At the transition-state theory on rev-vdW-DF2//r2SCAN+rVV10 level, the reaction [C5H7O2]* + MoF6 → F* + [C5H7O2]MoF5* at a full inhibitor layer of acetylacetone (enol) (bound by Hacac → C5H7O2* + H*; 0.7 per nm²) on a-SiO$_{2}$ slab with 4.1 surface OH per nm² (cell footprint 1.45 nm², gas pressure set to 10 Pa) (remark: not checked against measurements; a product has no bond to the surface, and might desorb; an unconfirmed saddle; one patch of a glass that a learned potential made; other bonds change too; the product can fall back, so it assumes a further step that takes 1 s; the slab has a lower form; with estimated vibrations) shows a log10 of the net rate per site in s⁻¹ at 250 °C, ignoring competing reactions of -5.3, a log10 of the net rate per site in s⁻¹ at 400 °C, ignoring competing reactions of -6.8 and a log10 of the net rate per site in s⁻¹ at 550 °C, ignoring competing reactions of -7.8.

According to transition-state theory on optB88-vdW//r2SCAN+rVV10, the reaction [C4H9S]* + AlMe2(OiPr) → Me* + [C4H9S]AlMe(OiPr) (AlMe2(OiPr) = isopropoxodimethylaluminium) at a full inhibitor layer of butanethiol (bound by BuSH → C4H9S* + ½ H2; 6.1 per nm²) on bare Cu(111) (1.48 nm² cell, gas at 10 Pa) (remark: not checked against measurements; from a constrained structure, not a true saddle; the final products' energy is unknown; with estimated vibrations) has a log10 of the net rate per site in s⁻¹ at 150 °C, ignoring competing reactions of -40.3, a log10 of the net rate per site in s⁻¹ at 250 °C, ignoring competing reactions of -32.9 and a log10 of the net rate per site in s⁻¹ at 350 °C, ignoring competing reactions of -27.9.